Simulation summary

Q: What does DFT-r2SCAN give for BaAuP (space group I-4m2)?
A: The volume per atom is 26 Å^3/atom.

Q: What does DFT-HSE06 give for MoWAg2CuAl3 (space group Pm) (2 + 2 superlattice)?
A: The calculated band gap Eg is 0.0 eV.